Relaxed structures from a DFT study of interstitial H near the interface of Al2O3 on Si(001)

They can include metastable forms and reference structures, such as a clean host or a free molecule. Learned potentials proposed many of the starting structures, and made any amorphous part.

A periodic cell (Al54H5O93Si104, charge -1), relaxed in r2SCAN:
256
Lattice="10.8885 0 0 0 10.8885 0 0.0498 0.3116 31.9149" pbc="T T T"
O 1.436 4.228 0.039
O 4.025 7.082 0.098
Si 8.362 2.572 0.543
Si 0.228 5.286 0.527
Si 5.098 5.911 0.529
Si 5.998 10.421 0.491
Si 7.727 8.752 0.633
Si 10.69 0.436 0.672
Si 2.551 3.176 0.694
Si 3.035 8.244 0.709
Si 6.861 1.328 1.836
Si 1.376 6.951 1.804
Si 6.795 6.962 1.836
Si 9.555 4.155 1.872
Si 9.488 9.687 1.871
Si 1.421 1.538 1.958
Si 4.097 4.328 1.976
Si 4.304 9.668 1.995
Si 5.506 2.826 3.148
Si 2.832 0.141 3.231
Si 8.193 5.577 3.159
Si 0.025 8.302 3.167
Si 8.2 0.123 3.343
Si 10.884 2.844 3.321
Si 2.7 5.646 3.308
Si 5.533 8.257 3.37
Si 6.847 4.202 4.543
Si 1.409 9.657 4.549
Si 4.147 1.523 4.596
Si 1.374 4.234 4.642
Si 9.548 6.943 4.555
Si 9.558 1.485 4.682
Si 4.099 6.944 4.672
Si 6.874 9.628 4.704
Si 5.483 5.545 5.95
Si 0.064 0.107 5.963
Si 5.482 0.144 5.989
Si 2.762 2.859 5.965
Si 8.184 2.874 5.981
Si 0.009 5.599 5.971
Si 2.74 8.32 5.981
Si 8.237 8.264 6.01
Si 1.406 1.481 7.331
Si 4.124 4.209 7.325
Si 9.551 4.229 7.343
Si 1.389 6.947 7.339
Si 6.84 6.903 7.338
Si 9.6 9.645 7.338
Si 4.106 9.667 7.345
Si 6.843 1.502 7.356
Si 2.748 0.123 8.713
Si 8.231 0.121 8.687
Si 0.026 2.841 8.685
Si 5.471 2.867 8.701
Si 2.766 5.572 8.68
Si 8.198 5.569 8.721
Si 0.047 8.302 8.711
Si 5.476 8.286 8.687
Si 4.117 1.493 10.042
Si 1.395 4.206 10.033
Si 6.867 9.641 10.04
Si 9.563 1.482 10.083
Si 6.838 4.206 10.08
Si 4.126 6.917 10.065
Si 9.565 6.958 10.057
Si 1.385 9.655 10.094
Si 5.523 0.154 11.364
Si 2.741 2.829 11.395
Si 8.178 2.831 11.442
Si 0.024 5.568 11.376
Si 2.748 8.268 11.419
Si 8.204 8.29 11.445
Si 0.021 0.121 11.477
Si 5.532 5.604 11.451
Si 4.158 4.162 12.704
Si 9.493 4.284 12.73
Si 4.178 9.662 12.663
Si 1.401 1.494 12.819
Si 6.829 1.457 12.845
Si 1.36 6.9 12.775
Si 6.939 6.906 12.873
Si 9.516 9.657 12.855
Si 10.818 2.921 14.048
Si 2.805 5.503 14.014
Si 5.543 8.391 14.061
Si 2.871 10.969 14.071
Si 5.463 2.855 14.176
Si 10.897 8.274 14.155
Si 8.385 5.651 14.305
Si 8.145 11.003 14.297
Si 4.173 6.956 15.232
Si 1.396 4.188 15.36
Si 1.464 9.644 15.368
Si 9.503 1.631 15.54
Si 6.878 4.205 15.479
Si 4.098 1.477 15.557
Si 6.718 9.651 15.716
Si 9.828 7.344 16.067
Si 0.486 0.584 16.407
Si 2.15 2.292 16.555
Si 5.661 5.83 16.618
Si 2.734 8.115 16.621
Si 0.579 5.828 16.8
H 10.553 8.415 16.941
Si 7.939 2.736 17.027
Si 5.585 0.423 17.086
Si 7.845 8.08 17.112
O 1.798 6.882 17.223
O 6.764 6.836 17.374
O 6.952 1.385 17.508
H 4.809 5.25 17.679
H 0.197 0.308 17.847
O 3.627 8.762 17.795
O 2.202 2.361 18.226
O 0.447 5.033 18.236
O 8.241 3.355 18.472
O 8.266 8.789 18.505
O 5.228 0.341 18.75
Al 1.105 3.627 19.246
Al 1.62 0.859 19.268
O 1.536 10.031 19.309
Al 7.009 0.909 19.407
Al 3.721 8.315 19.459
O 8.766 0.62 19.609
O 2.548 4.679 19.573
O 5.426 7.669 19.613
O 0.351 2.061 19.679
Al 1.193 6.052 19.739
O 5.481 4.718 19.813
O 7.943 5.648 19.857
Al 6.284 6.211 19.971
O 2.26 7.489 20.02
Al 8.608 9.668 19.993
Al 7.586 3.809 20.127
O 10.704 7.207 20.093
O 6.555 2.305 20.326
Al 4.448 0.219 20.425
Al 0.861 8.784 20.354
O 2.911 1.077 20.488
O 6.893 10.252 20.496
Al 9.828 1.628 20.613
Al 3.95 4.449 20.552
O 0.353 4.674 20.608
Al 9.126 6.669 20.702
O 4.272 9.419 20.74
O 10.17 9.632 20.803
Al 6.01 8.719 21.014
O 9.059 3.161 21.141
O 8.078 8.133 21.12
O 4.152 3.071 21.627
O 6.114 6.635 21.762
O 5.161 0.767 21.972
O 10.604 0.944 22.035
O 3.421 5.512 21.984
Al 2.873 1.89 22.063
Al 5.85 2.518 22.073
O 6.931 4.072 22.054
Al 10.431 4.466 22.134
O 1.376 9.214 22.116
O 9.093 5.719 22.229
O 1.569 3.086 22.4
Al 10.649 10.048 22.513
Al 4.662 6.482 22.734
O 6.209 9.129 22.78
O 7.365 1.675 22.891
Al 8.332 3.125 22.949
Al 2.189 4.644 22.947
Al 8.218 8.453 22.913
Al 6.668 10.93 22.862
O 0.732 5.603 23.066
Al 7.229 5.588 23.084
O 10.004 8.31 23.189
O 2.195 0.866 23.32
O 3.985 7.969 23.269
O 8.356 10.227 23.252
O 10.08 3.186 23.42
Al 2.434 8.778 23.407
Al 0.456 1.835 23.472
Al 10.917 6.995 23.944
O 5.305 2.754 23.972
O 5.497 5.591 23.976
O 7.666 7.149 23.968
O 10.763 10.82 24.241
O 7.963 4.355 24.298
Al 4.993 9.187 24.285
O 3.004 4.16 24.423
O 5.748 10.838 24.497
O 1.474 7.844 24.573
Al 4.763 4.229 24.701
O 3.205 9.748 24.749
Al 9.144 10.497 24.832
Al 2.146 0.451 25.076
Al 5.087 1.433 25.077
O 1.052 2.072 25.27
O 10.258 6.168 25.358
Al 8.876 5.07 25.584
O 3.455 1.584 25.683
Al 7.406 7.684 25.65
O 5.719 8.295 25.656
O 8.557 9.058 25.7
Al 2.328 3.169 25.83
O 8.572 0.62 26.189
Al 2.02 8.46 26.184
O 7.726 6.101 26.448
O 1.438 10.238 26.434
O 4.507 4.359 26.481
O 5.882 2.024 26.559
O 1.854 4.914 26.559
O 9.876 4.23 26.806
O 3.48 7.445 26.76
Al 0.287 5.759 26.908
Al 3.399 5.712 27.054
Al 7.362 1.38 27.171
O 0.815 7.535 27.176
Al 5.191 8.117 27.419
Al 8.236 9.762 27.361
O 2.748 2.895 27.718
Al 4.734 2.873 27.668
O 7.262 8.297 27.686
Al 0.412 10.87 27.739
Al 9.677 2.986 27.989
O 9.943 9.731 27.96
O 7.967 2.657 28.173
Al 7.623 6.596 28.172
O 7.057 10.897 28.212
O 10.62 1.528 28.33
O 5.664 6.552 28.268
O 4.686 9.432 28.38
O 9.447 6.893 28.526
Al 10.653 8.139 28.476
O 0.519 5.238 28.676
O 4.438 1.361 28.77
Al 1.911 4.201 28.84
O 3.324 5.284 28.836
Al 2.708 1.549 28.938
O 5.608 3.783 28.948
O 1.805 10.946 28.928
Al 5.459 10.761 29.116
O 7.967 5.232 29.295
Al 5.005 5.404 29.412
Al 7.288 3.644 29.527
Al 9.821 5.416 29.615
O 9.91 3.521 29.678
O 1.649 2.704 29.873
O 0.571 8.586 29.883
Al 10.857 2.083 30.176
Al 1.41 9.946 30.37
O 5.706 10.918 30.835
O 0.402 0.435 31.023
O 5.526 5.548 31.031
O 7.534 3.156 31.146
O 10.294 6.017 31.167
H 8.19 8.686 31.16
H 3.411 2.859 31.527
O 2.628 9.612 31.495
O 9.783 1.982 31.872

A periodic cell (Al54H5O93Si104, net moment 1 μB), relaxed in r2SCAN:
256
Lattice="10.8885 0 0 0 10.8885 0 0.0498 0.3116 31.9149" pbc="T T T"
O 1.448 4.244 0.034
O 4.029 7.094 0.105
Si 8.367 2.582 0.545
Si 0.236 5.298 0.524
Si 5.103 5.923 0.53
Si 6.002 10.431 0.49
Si 7.732 8.763 0.634
Si 10.693 0.441 0.676
Si 2.56 3.189 0.692
Si 3.039 8.257 0.713
Si 6.863 1.34 1.837
Si 1.379 6.964 1.804
Si 6.8 6.976 1.836
Si 9.562 4.168 1.87
Si 9.49 9.697 1.877
Si 1.427 1.551 1.954
Si 4.101 4.343 1.979
Si 4.309 9.681 1.997
Si 5.51 2.84 3.148
Si 2.837 0.157 3.229
Si 8.2 5.591 3.157
Si 0.029 8.315 3.169
Si 8.201 0.137 3.343
Si 10.891 2.857 3.317
Si 2.703 5.661 3.308
Si 5.538 8.27 3.37
Si 6.851 4.219 4.539
Si 1.412 9.675 4.547
Si 4.15 1.539 4.595
Si 1.378 4.249 4.639
Si 9.552 6.958 4.557
Si 9.56 1.502 4.678
Si 4.101 6.961 4.67
Si 6.876 9.644 4.704
Si 5.486 5.562 5.945
Si 0.065 0.127 5.96
Si 5.483 0.159 5.986
Si 2.764 2.876 5.963
Si 8.187 2.892 5.974
Si 0.014 5.613 5.968
Si 2.742 8.339 5.977
Si 8.24 8.283 6.01
Si 1.406 1.499 7.33
Si 6.843 1.522 7.348
Si 4.126 4.227 7.32
Si 9.553 4.244 7.337
Si 6.84 6.922 7.333
Si 1.39 6.967 7.334
Si 4.106 9.685 7.342
Si 9.601 9.668 7.337
Si 2.748 0.14 8.71
Si 8.227 0.146 8.682
Si 0.025 2.858 8.684
Si 5.47 2.883 8.693
Si 2.767 5.59 8.673
Si 8.201 5.588 8.71
Si 0.051 8.325 8.708
Si 5.476 8.305 8.683
Si 4.113 1.512 10.036
Si 1.394 4.23 10.026
Si 9.56 6.981 10.046
Si 6.858 9.672 10.033
Si 9.563 1.496 10.086
Si 6.843 4.223 10.063
Si 4.123 6.937 10.059
Si 1.388 9.673 10.095
Si 5.512 0.177 11.366
Si 2.733 2.847 11.384
Si 8.167 2.846 11.435
Si 0.034 5.611 11.365
Si 5.522 5.605 11.428
Si 2.752 8.288 11.421
Si 8.207 8.327 11.427
Si 0.018 0.127 11.483
Si 4.155 4.17 12.691
Si 9.527 4.284 12.698
Si 4.17 9.685 12.673
Si 1.391 1.516 12.81
Si 6.822 1.478 12.843
Si 1.367 6.927 12.784
Si 6.888 6.973 12.823
Si 9.51 9.663 12.871
Si 2.82 5.521 14
Si 10.827 2.941 14.059
Si 5.531 8.426 14.092
Si 2.834 10.979 14.064
Si 5.43 2.852 14.173
Si 8.221 5.556 14.185
Si 10.863 8.241 14.189
Si 8.146 0.144 14.287
Si 4.147 6.981 15.243
Si 1.457 4.173 15.349
Si 1.409 9.664 15.378
Si 9.488 1.663 15.532
Si 6.801 4.197 15.533
Si 4.089 1.452 15.561
Si 6.763 9.676 15.723
Si 9.488 6.749 15.837
Si 0.443 0.6 16.429
Si 2.156 2.268 16.576
Si 2.705 8.168 16.617
Si 5.642 5.896 16.651
H 9.105 5.567 16.82
Si 0.616 5.805 16.768
Si 7.939 2.741 17.045
Si 5.588 0.424 17.101
Si 7.921 8.079 17.062
O 1.647 7.019 17.185
O 6.753 6.925 17.341
O 6.959 1.384 17.509
H 4.816 5.332 17.739
O 3.63 8.753 17.793
H 0.133 0.312 17.858
O 2.212 2.357 18.237
O 0.498 5.046 18.211
O 8.48 8.747 18.419
O 8.264 3.347 18.483
O 5.196 0.376 18.741
Al 1.627 0.856 19.293
Al 1.099 3.628 19.26
O 1.526 10.031 19.28
Al 7.03 0.897 19.41
Al 3.745 8.295 19.457
O 8.79 0.615 19.602
O 2.54 4.67 19.608
O 5.436 7.635 19.619
O 0.356 2.058 19.681
O 5.47 4.703 19.824
Al 1.195 6.052 19.763
O 7.946 5.632 19.859
Al 8.649 9.644 19.946
Al 6.287 6.182 20.024
O 2.272 7.485 20.005
O 10.716 7.21 20.094
Al 7.614 3.793 20.15
O 6.582 2.294 20.33
O 6.912 10.182 20.341
Al 4.453 0.222 20.432
Al 0.875 8.787 20.356
O 2.906 1.064 20.515
Al 9.839 1.615 20.625
Al 3.951 4.435 20.578
O 0.306 4.681 20.577
Al 9.143 6.646 20.705
O 4.289 9.416 20.718
O 10.188 9.636 20.8
Al 6.029 8.725 20.989
O 8.098 8.12 21.095
O 9.076 3.145 21.158
O 4.159 3.045 21.636
O 6.131 6.624 21.786
O 5.232 0.738 21.949
O 10.626 0.94 22.039
O 3.438 5.505 22.002
Al 2.838 1.916 22.068
Al 5.868 2.503 22.082
O 6.943 4.064 22.059
Al 10.456 4.446 22.143
O 1.396 9.22 22.111
O 9.106 5.702 22.234
O 1.547 3.121 22.378
Al 10.659 10.044 22.515
Al 4.678 6.477 22.755
O 6.233 9.143 22.753
O 7.386 1.675 22.916
Al 8.227 8.451 22.897
Al 6.686 10.937 22.919
Al 8.346 3.126 22.97
Al 2.199 4.653 22.97
O 0.744 5.614 23.052
Al 7.242 5.583 23.1
O 10.017 8.311 23.178
O 2.194 0.898 23.336
O 4.001 7.972 23.265
O 8.372 10.224 23.256
O 10.09 3.179 23.441
Al 2.446 8.778 23.409
Al 0.446 1.817 23.506
Al 10.924 6.997 23.946
O 5.312 2.737 23.976
O 5.509 5.579 23.992
O 7.676 7.154 23.964
O 10.771 10.827 24.243
O 7.972 4.354 24.308
Al 4.999 9.185 24.285
O 3.013 4.136 24.425
O 5.758 10.833 24.515
O 1.483 7.849 24.574
Al 4.772 4.214 24.712
O 3.221 9.766 24.727
Al 9.156 10.493 24.841
Al 2.163 0.453 25.09
Al 5.093 1.429 25.098
O 1.056 2.067 25.294
O 10.269 6.165 25.356
Al 8.887 5.07 25.593
O 5.727 8.292 25.65
O 3.463 1.584 25.705
Al 7.417 7.685 25.651
O 8.571 9.055 25.703
Al 2.33 3.172 25.852
O 8.579 0.619 26.19
Al 2.019 8.449 26.197
O 7.735 6.102 26.447
O 1.451 10.23 26.436
O 4.507 4.351 26.489
O 1.863 4.923 26.544
O 5.893 2.026 26.57
O 9.888 4.231 26.812
O 3.486 7.444 26.759
Al 0.297 5.753 26.913
Al 3.403 5.71 27.062
Al 7.373 1.379 27.179
O 0.817 7.529 27.181
Al 5.199 8.116 27.418
Al 8.244 9.76 27.367
O 2.743 2.902 27.736
Al 4.739 2.871 27.679
O 7.267 8.295 27.682
Al 0.422 10.869 27.741
Al 9.689 2.987 27.994
O 9.953 9.729 27.963
O 7.978 2.659 28.177
Al 7.629 6.595 28.173
O 7.067 10.896 28.217
O 10.63 1.527 28.334
O 5.669 6.55 28.266
O 4.694 9.434 28.375
O 9.453 6.891 28.526
Al 10.659 8.137 28.483
O 0.531 5.233 28.681
O 4.441 1.36 28.773
O 3.329 5.287 28.846
Al 2.712 1.547 28.948
Al 1.92 4.2 28.878
O 1.809 10.944 28.932
O 5.613 3.783 28.956
Al 5.465 10.761 29.116
O 7.972 5.232 29.297
Al 5.014 5.406 29.416
Al 7.295 3.644 29.529
Al 9.826 5.415 29.616
O 9.918 3.521 29.684
O 1.656 2.696 29.897
O 0.579 8.58 29.89
Al 10.859 2.08 30.18
Al 1.411 9.946 30.374
O 5.708 10.921 30.836
O 0.397 0.431 31.028
O 5.532 5.559 31.035
O 7.538 3.162 31.151
O 10.297 6.023 31.167
H 8.199 8.697 31.164
H 3.43 2.876 31.532
O 2.629 9.626 31.503
O 9.786 1.988 31.881

A periodic cell (Al54H5O93Si104, charge +1), relaxed in r2SCAN:
256
Lattice="10.8885 0 0 0 10.8885 0 0.0498 0.3116 31.9149" pbc="T T T"
O 1.453 4.253 0.023
O 4.028 7.096 0.104
Si 8.367 2.58 0.549
Si 0.237 5.301 0.518
Si 5.101 5.926 0.531
Si 5.999 10.434 0.489
Si 7.73 8.768 0.632
Si 10.689 0.436 0.681
Si 2.561 3.196 0.687
Si 3.039 8.26 0.71
Si 6.857 1.343 1.836
Si 1.376 6.969 1.799
Si 6.798 6.981 1.833
Si 1.426 1.556 1.947
Si 9.562 4.171 1.865
Si 9.483 9.699 1.881
Si 4.096 4.349 1.979
Si 4.306 9.686 1.994
Si 5.505 2.846 3.143
Si 8.198 5.596 3.149
Si 2.834 0.164 3.222
Si 0.025 8.319 3.165
Si 8.195 0.142 3.342
Si 10.889 2.862 3.311
Si 2.698 5.669 3.303
Si 5.535 8.276 3.366
Si 6.846 4.226 4.531
Si 9.546 6.965 4.549
Si 1.407 9.684 4.538
Si 4.144 1.548 4.588
Si 1.371 4.257 4.632
Si 9.555 1.51 4.671
Si 4.094 6.97 4.663
Si 6.868 9.651 4.699
Si 5.48 5.57 5.935
Si 0.06 0.136 5.95
Si 5.476 0.169 5.977
Si 2.758 2.885 5.953
Si 8.181 2.901 5.965
Si 10.894 5.623 5.957
Si 2.736 8.349 5.967
Si 8.234 8.292 6
Si 1.399 1.511 7.317
Si 6.834 1.533 7.338
Si 4.118 4.239 7.308
Si 9.545 4.257 7.325
Si 6.832 6.933 7.32
Si 1.379 6.98 7.321
Si 4.098 9.697 7.33
Si 9.593 9.68 7.325
Si 2.741 0.154 8.695
Si 8.219 0.158 8.67
Si 0.018 2.873 8.668
Si 5.46 2.894 8.681
Si 2.756 5.605 8.656
Si 8.192 5.599 8.696
Si 0.04 8.339 8.695
Si 5.47 8.319 8.667
Si 4.104 1.524 10.024
Si 1.387 4.244 10.009
Si 6.83 4.239 10.047
Si 4.11 6.956 10.035
Si 9.548 6.995 10.03
Si 6.848 9.686 10.02
Si 9.551 1.519 10.066
Si 1.376 9.691 10.077
Si 0.022 5.624 11.345
Si 5.504 0.192 11.353
Si 2.725 2.864 11.369
Si 8.152 2.862 11.421
Si 5.5 5.621 11.402
Si 2.747 8.311 11.397
Si 8.195 8.337 11.414
Si 10.9 0.16 11.456
Si 4.152 4.181 12.674
Si 9.515 4.301 12.681
Si 1.375 6.932 12.747
Si 4.154 9.708 12.66
Si 1.38 1.542 12.796
Si 6.811 1.493 12.831
Si 6.846 6.996 12.802
Si 9.494 9.705 12.832
Si 10.789 2.941 14.047
Si 2.823 5.538 13.981
Si 0.029 8.325 14.119
Si 5.496 8.444 14.088
Si 2.835 11.021 14.051
Si 5.43 2.873 14.164
Si 8.176 5.559 14.155
Si 8.127 0.159 14.277
Si 1.467 4.148 15.302
Si 4.133 6.986 15.25
Si 1.427 9.718 15.381
Si 9.466 1.666 15.536
Si 9.361 7.148 15.454
Si 4.075 1.493 15.564
Si 6.79 4.206 15.555
Si 6.692 9.735 15.713
Si 0.419 0.616 16.448
H 10.119 6.18 16.505
Si 2.142 2.268 16.604
Si 2.679 8.178 16.599
Si 5.65 5.918 16.658
Si 0.75 5.682 16.825
Si 7.869 8.172 17.034
Si 5.553 0.469 17.12
Si 7.932 2.74 17.063
O 1.526 7.065 17.102
O 6.826 6.917 17.285
O 6.942 1.397 17.525
H 4.854 5.385 17.781
O 3.607 8.701 17.795
H 0.104 0.296 17.866
O 0.54 4.992 18.249
O 2.215 2.345 18.262
O 8.521 8.757 18.377
O 8.283 3.361 18.484
O 5.166 0.382 18.749
Al 1.629 0.824 19.321
Al 1.111 3.585 19.333
O 1.527 10.002 19.267
Al 7.024 0.877 19.43
Al 3.76 8.256 19.46
O 8.786 0.602 19.608
O 5.46 7.61 19.594
O 0.354 2.02 19.698
O 2.534 4.645 19.666
O 5.453 4.689 19.833
O 7.946 5.613 19.878
Al 1.205 6.02 19.86
Al 8.655 9.625 19.939
O 2.278 7.456 20.001
Al 6.283 6.154 20.054
O 10.724 7.18 20.127
Al 7.634 3.774 20.175
O 6.589 2.285 20.334
O 6.909 10.141 20.295
Al 0.879 8.771 20.364
O 2.896 1.034 20.545
Al 4.443 11.082 20.453
Al 9.834 1.585 20.648
Al 3.957 4.414 20.621
O 0.279 4.65 20.599
Al 9.146 6.618 20.738
O 4.297 9.382 20.713
O 10.192 9.621 20.792
Al 6.041 8.694 20.991
O 8.104 8.102 21.093
O 9.079 3.117 21.177
O 4.16 3.013 21.655
O 6.118 6.627 21.794
O 5.255 0.71 21.945
O 3.439 5.491 22.029
O 10.631 0.914 22.052
Al 2.82 1.907 22.091
Al 5.872 2.482 22.098
O 6.943 4.05 22.068
O 1.398 9.205 22.113
Al 10.466 4.413 22.184
O 9.108 5.669 22.258
O 1.538 3.123 22.374
Al 10.65 10.019 22.524
Al 4.676 6.468 22.782
O 6.246 9.13 22.752
O 7.39 1.657 22.923
Al 8.219 8.437 22.906
Al 6.692 10.92 22.94
Al 8.345 3.107 22.993
Al 2.201 4.637 23
O 0.749 5.604 23.062
Al 7.243 5.561 23.126
O 10.014 8.29 23.173
O 4 7.966 23.273
O 8.381 10.21 23.254
O 2.185 0.891 23.358
Al 2.445 8.775 23.423
Al 0.43 1.768 23.548
O 10.089 3.145 23.468
O 5.32 2.716 23.986
O 5.511 5.556 24.002
Al 10.923 6.987 23.963
O 7.673 7.138 23.971
O 7.971 4.333 24.325
Al 4.996 9.175 24.299
O 10.762 10.815 24.252
O 3.019 4.099 24.435
O 5.764 10.819 24.526
O 1.48 7.847 24.584
Al 4.776 4.19 24.73
O 3.231 9.768 24.726
Al 9.149 10.483 24.852
Al 2.181 0.441 25.117
Al 5.101 1.413 25.117
O 1.058 2.043 25.322
O 10.264 6.151 25.363
Al 8.885 5.054 25.61
O 3.472 1.573 25.728
Al 7.413 7.67 25.665
O 5.722 8.273 25.654
O 8.564 9.043 25.703
Al 2.325 3.161 25.877
O 8.576 0.612 26.193
Al 2.011 8.428 26.219
O 1.454 10.212 26.443
O 4.501 4.336 26.502
O 1.86 4.919 26.53
O 7.727 6.084 26.453
O 5.897 2.019 26.582
O 9.89 4.218 26.822
O 3.481 7.43 26.767
Al 0.296 5.735 26.924
Al 3.393 5.696 27.076
Al 7.376 1.369 27.192
O 0.811 7.512 27.193
Al 5.193 8.1 27.425
Al 8.24 9.745 27.374
Al 4.735 2.858 27.692
O 7.265 8.278 27.68
Al 0.419 10.856 27.746
O 2.73 2.898 27.756
Al 9.69 2.975 28.005
O 9.95 9.715 27.962
O 7.978 2.648 28.188
Al 7.624 6.579 28.18
O 7.065 10.881 28.222
O 10.626 1.513 28.343
O 5.666 6.537 28.272
O 4.69 9.424 28.375
O 9.45 6.873 28.525
Al 10.652 8.123 28.493
O 0.534 5.216 28.69
O 4.434 1.348 28.776
Al 1.918 4.186 28.923
O 3.323 5.276 28.86
O 1.803 10.931 28.937
Al 2.706 1.533 28.959
O 5.608 3.772 28.967
Al 5.46 10.749 29.119
O 7.969 5.219 29.304
Al 5.01 5.396 29.425
Al 7.29 3.633 29.536
Al 9.822 5.403 29.621
O 9.919 3.511 29.694
O 1.654 2.675 29.921
O 0.573 8.567 29.899
Al 10.853 2.063 30.188
Al 1.403 9.935 30.379
O 5.705 10.919 30.837
O 0.386 0.416 31.035
O 5.533 5.554 31.042
O 7.534 3.154 31.158
O 10.291 6.023 31.166
H 8.203 8.703 31.163
H 3.442 2.888 31.532
O 2.63 9.629 31.502
O 9.783 1.982 31.888
